Computed values

crystal; symmetry; functional; remark; density of electronic states g(E) within roughly 0.4 eV on either side of the Fermi level [states/eV per atom]; spin polarization ratio near the Fermi energy [%]
trigonal ordered VS1.5Se0.5; P3m1; DFT (PBE); doubtful; 0.569; 0.46